According to r2SCAN, TiNb4MoSn2 in P-4m2 has a magnetic moment of 0.00 Bohr magnetons per atom.